{"compound": "titanium tin selenide TiSnSe4", "space_group": "No. 12", "system": "2D slab, 2 ML", "method": "PBE+D3(BJ)", "mean NN distance [angstrom]": 2.590, "thickness d from the bottommost to the topmost atom [angstrom]": 9.196, "mean spacing of neighbouring layers [angstrom]": 5.992}
{"compound": "(100)-oriented MnP-type NiSi surface", "space_group": "No. 62", "system": "7.8 Å slab", "method": "PBE", "mean NN distance [angstrom]": 2.286, "slab thickness between the outermost nuclei [angstrom]": 6.857, "minimum interatomic distance [angstrom]": 2.249}
{"compound": "Ni5CuAl6", "space_group": "Cmmm", "system": "(010) surface, 12.2 Å film", "method": "PBEsol", "mean NN distance [angstrom]": 2.451, "slab thickness between the outermost nuclei [angstrom]": 10.38, "minimum interatomic distance [angstrom]": 2.381}
{"compound": "W-Re compound W5Re2", "space_group": "No. 12", "system": "(110) surface plane, 12.9 Å slab", "method": "PBEsol", "mean NN distance [angstrom]": 2.636, "slab thickness between the outermost nuclei [angstrom]": 11.99, "minimum interatomic distance [angstrom]": 2.538}
{"compound": "(110)-oriented TiSiGe surface", "space_group": "No. 22", "system": "8.5 Å slab", "method": "PBE", "mean NN distance [angstrom]": 2.549, "slab thickness between the outermost nuclei [angstrom]": 7.621, "minimum interatomic distance [angstrom]": 2.503}
{"compound": "(001)-oriented ordered Mg0.8Zn0.2O surface", "space_group": "No. 71", "system": "7.5 Å slab", "method": "PBE", "mean NN distance [angstrom]": 2.046, "slab thickness between the outermost nuclei [angstrom]": 5.931, "minimum interatomic distance [angstrom]": 2.004}
{"compound": "(001)-oriented δ-HfN surface", "system": "9.0 Å slab", "method": "r2SCAN", "mean NN distance [angstrom]": 2.186, "slab thickness between the outermost nuclei [angstrom]": 6.855, "minimum interatomic distance [angstrom]": 2.113}
{"compound": "(10-10)-oriented hcp Pd surface", "space_group": "No. 194", "system": "14.4 Å slab", "method": "PBE", "mean NN distance [angstrom]": 2.728, "slab thickness between the outermost nuclei [angstrom]": 12.26, "minimum interatomic distance [angstrom]": 2.715}
{"compound": "(110)-oriented alpha-SnS surface", "system": "3.8 Å slab", "method": "PBE", "mean NN distance [angstrom]": 2.592, "slab thickness between the outermost nuclei [angstrom]": 2.886, "minimum interatomic distance [angstrom]": 2.575}
{"compound": "(110)-oriented Cs3BrI2 surface", "space_group": "No. 123", "system": "6.3 Å slab", "method": "PBEsol", "mean NN distance [angstrom]": 3.693, "slab thickness between the outermost nuclei [angstrom]": 3.231, "minimum interatomic distance [angstrom]": 3.549}
{"compound": "(001)-oriented beta-SbO2 surface", "space_group": "No. 15", "system": "9.2 Å slab", "method": "PBEsol", "mean NN distance [angstrom]": 1.968, "slab thickness between the outermost nuclei [angstrom]": 8.608, "minimum interatomic distance [angstrom]": 1.918}
{"compound": "HfTi5N6", "space_group": "C2/m", "system": "(100) surface, 13.5 Å film", "method": "LDA", "mean NN distance [angstrom]": 2.049, "slab thickness between the outermost nuclei [angstrom]": 12.02, "minimum interatomic distance [angstrom]": 1.973}
{"compound": "(100)-oriented ordered SrZr0.5Ti0.5O3 surface", "space_group": "No. 87", "system": "5.6 Å slab", "method": "r2SCAN", "mean NN distance [angstrom]": 2.011, "slab thickness between the outermost nuclei [angstrom]": 4.800, "minimum interatomic distance [angstrom]": 1.765}
{"compound": "(11-20)-oriented CuFeOSe surface", "space_group": "No. 156", "system": "3.5 Å slab", "method": "PBE", "remark": "not the ground state", "mean NN distance [angstrom]": 2.005, "slab thickness between the outermost nuclei [angstrom]": 3.038, "minimum interatomic distance [angstrom]": 1.841}
{"compound": "(11-20)-oriented ordered In0.5Ga0.5P surface", "space_group": "No. 166", "system": "7.5 Å slab", "method": "PBEsol", "mean NN distance [angstrom]": 2.454, "slab thickness between the outermost nuclei [angstrom]": 5.797, "minimum interatomic distance [angstrom]": 2.398}
{"compound": "(110)-oriented chalcopyrite CuGaSe2 surface", "system": "3.9 Å slab", "method": "PBEsol", "mean NN distance [angstrom]": 2.339, "slab thickness between the outermost nuclei [angstrom]": 2.803, "minimum interatomic distance [angstrom]": 2.317}